transition state for Al(CH3)3 + Si(NH2)4 → Al(NHSi(NH2)3)(CH3)2 + CH4 in the gas phase, singlet path; second reactant: a molecular model of an amino group; surface modeled: silicon nitride by ωB97X-D3(BJ) → magnitude of the imaginary frequency 1520 cm-1, Al-H distance (additional bond between the two reactants) 1.77 Å, Al-H Mayer bond order (additional bond between the two reactants) 0.20, total Hirshfeld charge on the first reactant's atoms -0.03 e
transition state for gas-phase addition of SiH2Cl2 to MoOCl4 to form Mo(SiH2ClO)Cl5, singlet path by ωB97X-D3(BJ) → magnitude of the imaginary frequency 138 cm-1, total Hirshfeld charge on the first reactant's atoms 0.05 e
WCl6 + Si2H6 → WHCl5 + SiH3SiH2Cl ligand-exchange transition state in the gas phase, singlet path by ωB97X-D3(BJ) → magnitude of the imaginary frequency 90 cm-1, W-Si distance (additional bond between the two reactants) 3.19 Å, W-Si Mayer bond order (additional bond between the two reactants) 0.17, total Hirshfeld charge on the first reactant's atoms -0.08 e
transition state of the gas-phase reaction Mo(MeCp)(CO)(NO) + Si(OH)(NH2)3 → MoH(OSi(NH2)3)(MeCp)(CO)(NO), singlet path; second reactant: a molecular model of a silanol on nitride; surface modeled: silicon nitride by ωB97X-D3(BJ) → magnitude of the imaginary frequency 1340 cm-1, C-H distance (additional bond between the two reactants) 1.70 Å, C-H Mayer bond order (additional bond between the two reactants) 0.23, total Hirshfeld charge on the first reactant's atoms 0.14 e
the transition state of the gas-phase reaction Hf(CH3)2Cp2 + SiH3NHSiH3 → Hf(N(SiH3)2)(CH3)2Cp + CpH, singlet path; second reactant: a molecular model of an imide bridge; surface modeled: silicon nitride by ωB97X-D3(BJ) → magnitude of the imaginary frequency 1266 cm-1, total Hirshfeld charge on the first reactant's atoms 0.09 e
the transition state of the gas-phase ligand exchange Pt(MeCp)(CH3)3 + AlCl3 → Pt(MeCp)(CH3)2Cl + Al(CH3)Cl2, singlet path by ωB97X-D3(BJ) → magnitude of the imaginary frequency 114 cm-1, total Hirshfeld charge on the first reactant's atoms 0.49 e
transition state of the gas-phase reaction HN(CH3)2 + Si(CH3)(OSiH3)3 → CH4 + Si(OSiH3)3(N(CH3)2), singlet path; second reactant: a molecular model of a methyl; surface modeled: a low-k organosilicate by ωB97X-D3(BJ) → magnitude of the imaginary frequency 1032 cm-1, H-Si distance (additional bond between the two reactants) 2.01 Å, H-Si Mayer bond order (additional bond between the two reactants) 0.14, total Hirshfeld charge on the first reactant's atoms 0.28 e